Calculated properties

1. adsorbate-free Rh (111) facet, F atom (bonded to 3 Rh of the surface) of the adsorbed product of the step WF6 → WF5* + F*, coverage 1.01 × 10¹⁴ cm⁻²: r2SCAN ΔSCF on r2SCAN+rVV10 geometries (remark: not checked against measurements; the product may have lower forms) F 1s binding energy shift relative to F bonded to W in gas-phase WF₆ (work function of the adsorbate-free surface added) -5.65 eV, F 1s BE shift, initial-state part (adsorbate-free surface WF added, reference: F bonded to W in gas-phase WF₆) -1.90 eV, electronic relaxation part of the work-function-corrected fluorine 1s XPS shift vs. F attached to W in WF₆ vapour (Φ of the adsorbate-free surface added) -3.75 eV